Task: estimate the DFT-r2SCAN result for a sheet of trigonal ordered In$_{0.5}$Ga$_{0.5}$S [P3m1] (4-layer) (remark: doubtful).
Answer: E$_{vac}$ − E$_{CBM}$ 5.31 eV

Q: What does WC give for the (001) face of monoclinic AlTaO$_4$ (aluminum tantalate) [C2/m] (slab thickness = 12.4 Å)?
A: The E$_{vac}$ − E$_{CBM}$ is 3.08 eV.